{"compound": "Co2GaMn4Si", "space_group": "#115", "system": "(001) biaxial strain, ε = +2.4%", "method": "PET-OMat-S (machine-learned potential)", "average volume per atom [A^3/atom]": 12}
{"compound": "ScS2", "space_group": "C2/m", "method": "HSE06", "calculated min. direct gap [eV]": 2.684, "GH [GPa]": 41.28, "modulus of elasticity (Hill average) [GPa]": 106.5, "Hill-averaged Poisson ratio": 0.290, "polycrystalline longitudinal sound velocity [km s⁻¹]": 6.725, "aggregate shear-wave velocity VS [km s⁻¹]": 3.655}
{"compound": "PbYZn", "space_group": "#194", "method": "LDA", "calculated band gap Eg [eV]": 0.0}
{"compound": "Mg2Pb5S5Se2", "space_group": "#8", "system": "-3% [010] uniaxial strain, lateral dimensions fixed", "method": "HSE06", "calculated band gap Eg [eV]": 0.8}
{"compound": "Fe9PdPt2", "space_group": "#123", "system": "-1.5% strain applied along the [001] axis", "method": "EAM (force field)", "average volume per atom [A^3/atom]": 12}
{"compound": "Al5RhTa", "space_group": "#123", "system": "at the lattice parameters of ZrRhAl5", "method": "r2SCAN", "compression modulus [GPa]": 114}
{"compound": "C4HfTi3", "space_group": "#65", "system": "(001) biaxial strain, ε = -3%", "method": "PET-OMat-S (machine-learned potential)", "energy difference ΔE with respect to the unstrained lattice [meV atom⁻¹]": 32.20, "average in-plane stress (σxx + σyy)/2 (tensile > 0) [GPa]": -16.90}
{"compound": "AgCMnSc2", "space_group": "#123", "system": "+2.25% shear, axes [001] and [110]", "method": "r2SCAN", "589 nm reflectivity [%]": 38.77, "589 nm refractive index": 2.577, "extinction coefficient at 589 nm": 2.010, "193 nm refractive index": 1.538, "extinction coefficient at 193 nm": 1.880}
{"compound": "Bi3Cu3SeTe5", "space_group": "#8", "method": "PET-OMAD-S (machine-learned potential)", "lowest ω_opt(Γ) (< 0 if imaginary) [cm⁻¹]": 28.57}
{"compound": "BiCu6SbSe8", "space_group": "#38", "method": "PBEsol", "remark": "doubtful: the average over energy may be far from the value at the Fermi level itself, and can even change the other way", "density of states within about 0.4 eV of the Fermi energy [states/eV per atom]": 0.543}
{"compound": "HfN8Si5", "space_group": "#82", "method": "HSE06", "calculated band gap Eg [eV]": 4.7}
{"compound": "ZnMoO4", "space_group": "I41/a", "method": "r2SCAN", "conduction-band effective mass [m_e]": 1.05}
{"compound": "TiAl3Cu12", "space_group": "Fmm2", "method": "r2SCAN", "density of states within about 0.4 eV of the Fermi energy [states/eV per atom]": 0.294}
{"compound": "Li14Mn2O9", "space_group": "#147", "method": "HISS", "average volume per atom [A^3/atom]": 9}
{"compound": "Fe4TiSi3", "space_group": "P4/mmm", "system": "+2% biaxial strain in the (001) plane", "method": "r2SCAN", "energy difference ΔE with respect to the unstrained lattice [meV atom⁻¹]": 14.13, "average in-plane stress (σxx + σyy)/2 (tensile > 0) [GPa]": 10.49}
{"compound": "O6Pb2RuTa", "space_group": "#123", "system": "pressurized to 10 GPa", "method": "HSE06", "net spin moment [μB per atom]": 0.1}